Simulation summary

[HSE06] zircon-type HfO4Si, tungsten interstitial: distance from the W atom to its nearest neighbour, O (charge +4) = 1.77 Å